Simulation summary

α-cristobalite SiO2(101) with 4.9 Si-H per nm², surface Si atom (bonded to 4 O; 1.0 Å below the surface's top heavy atom; one of 4 alike); r2SCAN+rVV10; minimum bond distance r_min(Si–O) 1.61 Å; d_max(Si–O) 1.62 Å
amorphous Si2N2O with 1.7 NH2, 3.4 OH and 3.4 NH per nm², surface Si atom (bonded to 3 O and N; 1.8 Å below the surface's top heavy atom); r2SCAN+rVV10 (remark: one small patch, and a learned potential made the glass; the surface is metastable, as it has a lower form); minimum bond distance r_min(Si–O) 1.62 Å; d_max(Si–O) 1.64 Å; silicon–nitrogen bond length 1.72 Å
Mo(110)-(2×1)-O (θ = 1/2, 3-fold hollow sites), Si atom (in C6H15O3Si; bonded to 3 O, and to O of the surface) of reacted Si(OEt)4 (split into C6H15O3Si (on Mo and O) and C2H5O (on Mo)), adsorbate coverage of 0.89 per nm²; r2SCAN+rVV10 (remark: other products may be lower); minimum bond distance r_min(Si–O) 1.61 Å; d_max(Si–O) 1.67 Å; interatomic distance of the Si-O bond (adsorbate to substrate) 1.62 Å; z − z(top heavy atom of the adsorbate-free surface) 1.8 Å